DFT results

Crystal, Space group, Functional, Result
C15H10MnO7, "C2/c, No. 15", r2SCAN+rVV10, b-axis electron effective mass 2.5 m_0; electron effective mass at 4° from the c axis 4.7 m_0; electron effective mass at 4° from the normal to the bc plane 17 m_0
Na2Hg(CO3)2, "R-3, No. 148", r²SCAN, effective mass of electrons in the (001) plane 0.59 m_0; me*[001] 1.2 m_0
Sr2SnSe3F2, "Pnma, No. 62", r²SCAN, electron mass parallel to the a-axis 0.61 m_0; me*[001] 0.70 m_0; b-axis electron effective mass 0.97 m_0
Pr(HCO2)3 (praseodymium formate), "R3m, No. 160", r²SCAN, effective mass of electrons in the (001) plane 1.3 m_0; me*[001] 1.6 m_0
Cs2MnGaH6, "P-3m1, No. 164", r²SCAN, effective mass of electrons in the (001) plane 2.8 m_0; me*[001] 0.77 m_0
Cs2HfCl4F2, "C2/m, No. 12", r2SCAN+rVV10, b-axis electron effective mass 1.0 m_0; electron effective mass at 23° from the c axis 12 m_0
CdNbO3F, "P2_1/m, No. 11", r²SCAN, b-axis electron effective mass 1.5 m_0; electron effective mass at 8° from the a axis 2.1 m_0; electron m* at 8° relative to the a–b plane normal 9.3 m_0
TlGeAsO4, "P2_1/m, No. 11", r2SCAN+rVV10, electron mass parallel to the a-axis 0.51 m_0; electron effective mass perpendicular to the ab plane 0.70 m_0; b-axis electron effective mass 0.81 m_0